Simulation summary

Compound; Space group; Case; Functional; Remark; Result
Si; -; substitutional Er, charge -1, Er relaxed off the site, no free-carrier scattering; PBEsol (partly with r²SCAN force constants) + T-matrix and Boltzmann transport; "the same calculation in r2SCAN missed its lab check on dopants that give free carriers; from a small supercell, whose images affect the defect strongly; rough, as it relaxed to another structure than r2SCAN's; that move may be an artifact of one k-point; rough, as its distortion may be an artifact of one k-point"; "κ_lat(300 K) at a defect concentration of 1×10¹⁷ cm⁻³ 129 W/mK; phononic thermal conductivity at 300 K with 1 × 10¹⁸ defects per cubic centimeter 118 W/mK; lattice thermal conductivity κl (300 K, 1e19 defects/cm³) 78.6 W/mK; κ_latt(300 K) at a defect concentration of 1×10²⁰ cm⁻³ 30.6 W/mK"
amorphous In-Zn mixed oxide with a molar In-to-Zn ratio of 1:3; -; "In atom (bonded to 5 O; 3.78 Å from the defect) at an O vacancy holding one H (charge +1; as H on metal; the missing O was bonded to 2 In and 2 Zn; nearest metals In at 2.1 Å, Zn at 2.2 Å, In at 2.5 Å, Zn at 2.7 Å and Zn at 2.7 Å)"; DFT (r2SCAN); "such values missed their lab check, which had only other elements; a learned potential made the glass"; "quadrupole coupling constant C_Q of ¹¹⁵In 286 MHz; asymmetry parameter of the nuclear quadrupole interaction 0.30"
the gas-phase dissociative ionization e⁻ + ZnCl(NEtMe) → Zn(NEtMe) + Cl⁺ + 2 e⁻; -; -; PBE0-D3(BJ)//ωB97X-D3(BJ); not checked against measurements; minimum energy thermochemically required for the reaction at 0 K 17.55 eV
gaseous C2F3Br; -; name: bromotrifluoroethylene; r²SCAN-D4//ωB97X-D3(BJ); -; ionization energy (adiabatic) 9.16 eV
Ga₂O₃ (amorphous); -; "O atom (bonded to 3 Ga; 3.67 Å from the defect) at an O vacancy holding one H (charge -1; as H on metal; the missing O was bonded to 3 Ga; nearest metals Ga at 1.8 Å, Ga at 1.9 Å, Ga at 2.4 Å, Ga at 3.3 Å and Ga at 3.6 Å)"; LAK on r²SCAN geometries; "such values missed their lab check; a learned potential made the glass; metals trap two of the electrons, and in HSE06 such forms are almost never as stable as charge +1"; oxygen-17 quadrupolar coupling C_Q 3.82 MHz
C2H2 adsorbed on bare Cu(111); -; coverage 1.14 per nm², intact; r²SCAN+rVV10; -; "shortest C(adsorbate)-Cu(surface) bond length 2.02 Å; largest C-C bond length change upon adsorption 0.175 Å; largest change in d(C–H) from the free to the adsorbed molecule 0.029 Å"
Ru; P6₃/mmc; exchange of a solute Mo atom with a neighboring Ru vacancy, 2.7 Å jump with fractional vector 1, 1, 0; DFT (PBEsol); not checked against measurements; migration barrier 1.98 eV
β-Si₃N₄(0001) slab carrying 6.0 OH and 6.0 NH surface groups per nm²; -; reaction O-H* + Ru(EtCp)(NC4H4) → O-Ru(EtCp)* + pyrrole (Ru(EtCp)(NC4H4) = (ethylcyclopentadienyl)(pyrrolyl)ruthenium), 1.50 nm² cell, gas at 10 Pa; transition-state theory on ωB97M-V//r²SCAN+rVV10; "r2SCAN+rVV10 missed its lab check on sticking probabilities; the slab has a lower form"; "log10 of the site-normalised net rate (s⁻¹) at 150 °C, parallel reactions not considered -8.2; log10 of the site-normalised net rate (s⁻¹) at 250 °C, parallel reactions not considered -5.9; log10 of the site-normalised net rate (s⁻¹) at 350 °C, parallel reactions not considered -4.4; log10 of the site-normalised net rate (s⁻¹) at 450 °C, parallel reactions not considered -3.6"
gaseous CuCl(OH2)⁺; -; doublet, cation of: aquachlorocopper; ωB97X-D3(BJ); -; "distance between Cu and Cl 2.040 Å; distance between Cu and O 1.919 Å; angle Cl-Cu-O 180 °"
low-density a-InGaZnO₄ (ρ = 5.53 g/cm³); -; "In atom (bonded to 4 O; 3.44 Å from the defect) at an O vacancy holding two H (charge +2; as one H on metal and a hydroxyl; the missing O was bonded to 1 In, 1 Ga and 1 Zn; nearest metals Zn at 1.9 Å, In at 2.1 Å, Ga at 2.7 Å, Zn at 3.4 Å and Zn at 3.4 Å)"; DFT (r2SCAN); "not checked against measurements; a learned potential made the glass; without the cell's charged background, about 0.2 eV higher per unit of positive charge; with the core hole its sign may differ"; "initial-state In 1s core-level shift (CLS) from the mean In binding energy in the defect-free film 0.26 eV; initial-state In 1s core-level binding energy shift relative to the same atom in the defect-free structure 0.01 eV"
the reaction CCHCHC(O)CHC* → CCHC(O)CHCC* + H* on Mo(110); -; -; harmonic transition-state theory on optB88-vdW//rev-vdW-DF2; the same calculation in rev-vdW-DF2 missed its lab check on barriers; "log10(k1/s⁻¹), forward step, T = 200 °C 4.7; log10(k1/s⁻¹), forward step, T = 300 °C 6.2; log10(k1/s⁻¹), forward step, T = 400 °C 7.3; log10 of the site-normalized backward rate constant in s⁻¹ at unit coverages, 300 °C 4.9"
CsCl-type RhAl Σ17 (223)[1-10] STGB; -; -; DFT (PBEsol); not checked against measurements; separation energy 3.36 J m-2
hydrogenated amorphous silicon carbonitride (SiCN:H) with 39% H (modelled as Si36N22C28H54); -; reaction Si-N + H2O → Si-OH + H-N of one molecule with one Si-N bond, lowest found in a search over such bonds; rev-vdW-DF2 on r²SCAN+rVV10 geometries; "the same calculation in r2SCAN+rVV10 missed its lab check on reaction energies; the glass is a bond-switching model"; E(product) − E(empty glass) − E(free molecule) -1.43 eV
Ag; Fm-3m; Cl interstitial defect; RPBE + defect scattering theory; -; dρ_0/dc (c → 0) 7.03 μΩ cm per at.%
Si(nPr)Cl3 adsorbed on bare θ-TaN(0001), ending in Ta; -; coverage 1.12 per nm², intact; r²SCAN+rVV10; "the surface is metastable, as it has a lower form; at best metastable, as a reacted form is lower in r2SCAN+rVV10"; "surface deformation energy 0.09 eV; ΔE_def of the adsorbate 0.08 eV; adsorbate-slab interaction energy, excluding deformation energies -1.13 eV; nonlocal dispersion contribution to the adsorption energy -0.65 eV"
monoclinic HfO₂; -; defect pair of C replacing O and S replacing O, charge +2, at a 3-fold site of O, C1 symmetry; RPBE at r²SCAN's lattice; the structure may be metastable in r2SCAN; C-O bond distance at the defect site 1.529 Å
hydroxylated MgO(111), with 13.1 bridging OH per nm²; -; "F atom (bonded to 3 Mg of the surface; accepting an H bond from O) of reacted HF (split into F (on Mg) and H2O (with OH from the slab, with no bond to the surface)), coverage 1.09 per nm²"; r²SCAN+rVV10; other products may be lower; "shortest adsorbate–surface F–Mg distance 2.02 Å; longest F–Mg(surf) bond length 2.03 Å; H-to-acceptor distance in the hydrogen bond received from oxygen 1.69 Å; Δz above the uppermost heavy atom of the adsorbate-free surface 0.0 Å"
the (22-43)[1-100] symmetric tilt grain boundary in hcp Ti; -; -; DFT (r2SCAN); this method missed its lab check; "grain boundary energy 0.655 J m-2; area-normalised excess volume 0.15 Å"
amorphous phase of Al₃O₃N; -; reaction Al-N + H2O → Al-OH + H-N of one molecule with one Al-N bond, at one 1.82 Å bond picked as typical, with the attacked Al bonded to 2 O and 2 N, and the leaving N to 4 Al at angles of 106°, 115° and 127° to the bond; rev-vdW-DF2 on r²SCAN+rVV10 geometries; "not checked against measurements; a learned potential made the glass; other bonds change too; the search is unsure in glasses with a metal"; relative energy ΔE of the reactant complex (free gas + empty glass = 0) 0.50 eV
gas-phase reaction Mo(NEt2)6 → Mo(NHEt)(NEt2)5 + C2H4; -; -; transition-state theory on PBE0-D3(BJ); "not checked against measurements; a species has a lower, rearranged form"; "log10 k_uni (s⁻¹) in the high-pressure limit at 200 °C -15.8; log10 k_uni (s⁻¹) in the high-pressure limit at 300 °C -10.6; log10 k_uni (s⁻¹) in the high-pressure limit at 400 °C -7.0"
V_O defect in the interface region of a-HfO₂ on a-InGaZnO₄; -; 0.5 Å into the amorphous InGaZnO4 from interface 2, total charge 0, reaction: the O vacancy + H2 → 2 H on its cations; r²SCAN+rVV10; "one path at one site in one model; the H2 is bound to the site; the start is hardly a minimum; the reactants have a lower arrangement; not checked against measurements"; formation energy of the initial state from the neutral site and gas-phase H₂ 1.04 eV
Ge(100)-(2×1), with one OH and one H on each dimer, and every OH on the same side of the row; -; "band of the Ge-O stretch of O bonded to Ge and Hf (mixed with the Hf-O stretch of O bonded to Ge and Hf; motion of the slab's own bonds; the lower in wavenumber of 2 such; one mode per cell) at the reacting site after the step O-H* + Hf(NMe2)4 → O-Hf(NMe2)3* + HNMe2, 1.3 nm² cell"; r²SCAN+rVV10; the product may have lower forms; "average bond length for the stretching mode 1.773 Å; bond-parallel Cartesian force constant k∥ between the two bonded atoms 19.3 eV/Å²; portion of the band attributable to the stated motion 27 %"
single F-for-O substitution in an amorphous oxide with cation composition In:Ga:Zn = 3:1:1; -; at an O site originally bonded to Zn at 1.96 Å, Zn at 2.06 Å, In at 2.08 Å, Zn at 2.14 Å; hybrid DFT (HSE06); "a learned potential made the glass; not checked against measurements; one site in one model"; "O-vacancy filling reaction energy vs. ½F₂ (q_empty = 0, q_filled = +1, EF at CBM, favorable below zero) -4.41 eV; O-vacancy filling reaction energy vs. ½F₂ (q_empty = +2, q_filled = +1, EF at CBM, favorable below zero) -4.32 eV"
OZn; -; C replacing O, charge -1, spin 1/2, about C1 symmetry, nucleus: Zn with 1 C at 1.97 Å and 3 O at 2.00 to 2.04 Å, 1.97 Å from the atom with the most spin; DD-PBE0 on HSE06 geometries; the isotropic part lacks core polarization; "isotropic hyperfine coupling constant of ⁶⁷Zn 53.2 MHz; ⁶⁷Zn anisotropic hyperfine constant b (A∥ = a + 2b) 6.34 MHz"